Task: estimate the HSE06-D3(BJ) on r2SCAN+rVV10 geometries result for two parallel MoSi2N4 layers sliding from AbBcBbA BcCaCcB to AbBcBbA CaAbAaC registry (layers pressed together at 2 GPa, registry given from bottom to top, anions as capital letters) (remark: not checked against measurements).
Answer: change in the vacuum-to-vacuum electric potential difference, top minus bottom -366.4 mV and switchable 2D polarization (half the absolute change in out-of-plane dipole moment per unit area) 1.622 pC/m

Q: What does HSE06-D3(BJ) on r2SCAN+rVV10 geometries give for a bilayer of GaSe-type GaInS2 (S-In-Ga-S from the bottom) on GaSe-type GaInS2 (S-Ga-In-S from the bottom) sliding from AbbA BccB to AbbA CaaC stacking (site letters run upward through the stack, cations lowercase and anions uppercase) (remark: not checked against measurements)?
A: The change in the vacuum-to-vacuum electric potential difference, top minus bottom is -7.0 mV and the switchable 2D polarization (half the absolute change in out-of-plane dipole moment per unit area) is 0.031 pC/m.

Task: estimate the HSE06-D3(BJ) on r2SCAN+rVV10 geometries result for a bilayer of MoSiGeN4 (N-Ge-N-Mo-N-Si-N from the bottom) on MoSiGeN4 (N-Si-N-Mo-N-Ge-N from the bottom) sliding from AbBcBbA BcCaCcB to AbBcBbA CaAbAaC stacking (site letters run upward through the stack, cations lowercase and anions uppercase) (remark: not checked against measurements).
Answer: change in the vacuum-to-vacuum electric potential difference, top minus bottom -180.2 mV and switchable 2D polarization (half the absolute change in out-of-plane dipole moment per unit area) 0.798 pC/m